| formula | system | theory | bond order (Wiberg) of the In–As linkage to the departing fragment | IAO-derived charge of the indium center [e] | IAO charge q(As) of the leaving atom [e] |
|---|---|---|---|---|---|
| the first transition state in the aqueous cleavage of the In-As bond of In(OH)2(H2O)-AsH2 (a cluster model of InAs) by OH⁻ | 3 further explicit waters, etchant at 1 mol/L, hydrolysis; at this point: In-As breaks | ωB97M-V/SMD//B3LYP-D4 | 0.16 | 1.51 | -0.62 |